Simulation summary

| compound | space group | functional | result |
|---|---|---|---|
| Au2BaBi4 | P42/mnm | r²SCAN+rVV10 | N(E_F) with SOC 0.44 per eV per atom |
| Ca2NiSr | Cmcm | r²SCAN+rVV10 | absolute value of the nuclear quadrupole coupling constant of calcium 0.902 MHz; position of the highest-frequency peak in the calcium NQR spectrum 0.192 MHz; EFG V_zz (Ni) 1.75 ×10²¹ V/m²; η of the EFG at Ni 0.70; absolute value of the nuclear quadrupole coupling constant of nickel 6.84 MHz; position of the highest-frequency peak in the nickel NQR spectrum 3.68 MHz |